Task: estimate the r2SCAN ΔSCF on r2SCAN+rVV10 geometries result for a surface Hf atom (bonded to 6 O and H; 2.0 Å below the adsorbate-free surface's top heavy atom) beside the adsorbed product of the step O-H* + SiH3(NiPr2) → O-SiH3* + HNiPr2 on (1̄11) face of monoclinic-phase HfO₂ hydroxylated to 2.3 terminal and 2.3 bridging OH nm⁻² with 2.3 coadsorbed H₂O nm⁻² (surface coverage 0.76 nm⁻²) (remark: its lab check passed, but had no case like this; the product may have lower forms; less sure for a transition metal in a compound).
Answer: core-level Hf 4f7/2 binding-energy shift (relative to the substrate's own line) 0.25 eV, initial-state part of the Hf 4f7/2 shift (relative to the substrate's own line) 0.16 eV and final-state (screening) part of the Hf 4f7/2 shift (relative to the substrate's own line) 0.09 eV